Simulation summary

| Crystal | Space group | Method | max. atomic moment [μ_B] | μ_0M [T] | Absolute spin polarisation at the Fermi level [%] | Energy advantage of parallel spin alignment over the best alternative arrangement [meV per magnetic atom] |
|---|---|---|---|---|---|---|
| V3Co3Ga2 | Pn-3m | DFT-PBEsol | 0.58 | 0.20 | 1 | 16 |